At the r2SCAN+rVV10 level, Tl<sub>2</sub>HfSe<sub>3</sub> (P2<sub>1</sub>/m) shows a second-order elastic constant C<sub>46</sub> of -10.4 GPa.